At the r2SCAN level, Ca$_2$Co$_2$As$_2$N (C2/m) shows an elastic constant C$_{44}$ of 48.3 GPa, an elastic constant C$_{55}$ of 38.7 GPa, an elastic constant C$_{66}$ of 40.5 GPa, an elastic constant C$_{15}$ of -8.0 GPa, an elastic constant C$_{25}$ of 13.2 GPa and an elastic constant C$_{35}$ of -18.7 GPa.